DFT results

Li2C2O4·8H2O (P-1, no. 2) by AFQMC on the volume (with the RPA's size correction and r2SCAN+rVV10's curve) → volume by AFQMC 7.48 Å³ per atom
Fr2Te (Fm-3m) by AFQMC on the volume (with the RPA's size correction) → volume by AFQMC 60.61 Å³ per atom, correction by AFQMC to the volume -0.2 %, bulk modulus by AFQMC 11 GPa